First-principles data

r2SCAN+rVV10 run on Ga2InNaBr8 (P-3, trigonal) finished: electron mass (in the ab plane) = 0.58 m_e, electron mass (along c) = 1.1 m_e
r2SCAN+rVV10 run on HgTlIBr2 (P21/m, monoclinic) finished: electron mass (at 11° from a) = 0.75 m_e, electron mass (along b) = 1.6 m_e, electron mass (at 11° from the normal to the ab plane) = 3.0 m_e
DFT-r2SCAN run on SrMo2O12As2 (P21/c, monoclinic) finished: electron mass (at 16° from a) = 1.5 m_e, electron mass (at 16° from the normal to the ab plane) = 5.2 m_e, electron mass (along b) = 8.1 m_e
r2SCAN+rVV10 run on Ca8Bi4H2O (I4/mmm) finished: electron mass (in the ab plane) = 0.72 m_e, electron mass (along c) = 1.4 m_e
r2SCAN+rVV10 run on CrSr3P3 (Cmce, orthorhombic) finished: electron mass (along c) = 1.8 m_e, electron mass (along b) = 1.8 m_e, electron mass (along a) = 2.6 m_e
r2SCAN+rVV10 run on Rb2PtSe2O6 (C2/m, monoclinic) finished: electron mass (along b) = 1.4 m_e, electron mass (at 17° from c) = 1.6 m_e, electron mass (at 17° from the normal to the bc plane) = 5.4 m_e
r2SCAN+U run on Rb3Cd2NiF9 (P-3m1) finished: electron mass (in the ab plane) = 0.48 m_e, electron mass (along c) = 0.49 m_e
DFT-r2SCAN run on Ga2SrGe2O8 (P21/c, monoclinic) finished: electron mass (along b) = 0.41 m_e, electron mass (across that direction) = 0.42 m_e